Computed values

1. monoclinic HfO2, N_i-Si_Hf complex, charge +2, spin 1/2, about C1 symmetry, nucleus: O with 1 N at 1.32 Å and 3 Hf at 2.26 to 2.74 Å, 1.32 Å from the atom with the most spin: PBEsol on HSE06 geometries isotropic ¹⁷O hyperfine coupling a -8.11 MHz, axial ¹⁷O hyperfine coupling b (A∥ = a + 2b) -23.5 MHz, quadrupole coupling eQVzz/h of ¹⁷O -12.3 MHz, net spin on the atom (in its Voronoi cell) 0.137 electrons